compound & space group & theory & remark & aggregate compressional wave velocity V$_{P}$ [km/s] & isotropic aggregate V$_{S}$ [km/s] & θ$_{D}$ from the mean sound velocity [K] & experiment \\
\hline
HfZr5GaSb2 & Amm2 & PBEsol & - & 5.036 & 2.789 & 334.3 & - \\
Ti$_{4}$Au$_{4}$AlTl$_{3}$ & P-43m & PBEsol & - & 3.935 & 1.915 & 234.8 & - \\
MnPtNi4 & P2/m & PBEsol & - & 5.598 & 3.037 & 446.2 & - \\
ordered Al$_{0.5}$In$_{0.5}$As$_{0.25}$Sb$_{0.75}$ & C2 & MACE-MPA-0 (machine-learned potential) & - & 3.974 & 2.104 & 222.9 & - \\
ordered Zr$_{0.75}$Ti$_{0.25}$Pd$_{3}$ & P-3m1 & PBEsol & - & 5.463 & 2.929 & 391.8 & - \\
hawleyite (cadmium(II) sulfide) & - & r2SCAN & - & 4.199 & 1.901 & 217.2 & CdS (P63mc): longitudinal speed of sound 4.5 km/s (300 K); CdS (hexagonal, class 6mm, P63mc): transverse speed of sound 1800 m/s, or 1.8 km/s (piezoelectrically stiffened shear mode v4D); CdS (wurtzite, P63mc): Debye temperature 215 K (calorimetric, low-temperature limit) \\
Ir6CoGa5 & Immm & PBEsol & - & 4.796 & 2.332 & 327.6 & - \\
half-Heusler ZrNiGe & - & PBEsol & - & 5.973 & 3.397 & 442.2 & - \\
CuAuAg$_{7}$ & P312 & PBEsol & - & 3.864 & 1.694 & 225.3 & - \\
BaNiSb & P213 & MACE-MPA-0 (machine-learned potential) & - & 3.282 & 1.537 & 169.8 & - \\
VRh2Ga & I4/mmm & PBEsol & - & 5.856 & 2.851 & 402.1 & - \\
V$_{2}$MnPd$_{8}$ & C2/m & PBEsol & doubtful & 5.221 & 2.641 & 364.3 & - \\
Na$_{2}$Li$_{2}$NpO$_{5}$ & Cm & PBEsol & - & 4.493 & 2.556 & 374.1 & - \\
Nb5Fe & C2/m & r2SCAN & - & 5.104 & 2.198 & 287.9 & - \\
ordered In$_{0.5}$Ga$_{0.5}$AlBP$_{3}$ & P1 & PET-OMat-S (machine-learned potential) & - & 7.021 & 4.079 & 512.5 & - \\
LaYCu$_{4}$Si$_{4}$ & Cmmm & HSE06 & - & 6.021 & 3.620 & 468.6 & - \\
HfIr3 & Pm-3m & PBEsol & - & 5.052 & 2.840 & 380.7 & - \\
Ti$_{6}$Sn$_{2}$O & Fm-3m & SevenNet-l3i5 (machine-learned potential) & doubtful: the cell is unstable against strain in DFT & 5.349 & 2.500 & 331.2 & - \\
Mg$_{2}$Hg$_{4}$SeS$_{5}$ & P1 & PBEsol & - & 3.600 & 1.619 & 186.1 & - \\
VFe$_{2}$Pt$_{2}$ & C2/m & PBEsol & doubtful & 4.946 & 2.574 & 363.3 & - \\
La$_{4}$Pd$_{4}$Zn$_{3}$Sn & Pm & PBEsol & - & 3.721 & 1.657 & 200.5 & - \\
ordered Zn$_{0.5}$Cd$_{0.5}$SnO$_{3}$ & R3 & PBEsol & - & 6.181 & 3.211 & 468.0 & - \\
Ba$_{2}$Au & Fd-3m & SevenNet-0 (machine-learned potential) & - & 2.126 & 1.016 & 90.26 & - \\
ZrAuAl & F-43m & MACE-MPA-0 (machine-learned potential) & - & 4.512 & 2.378 & 285.8 & - \\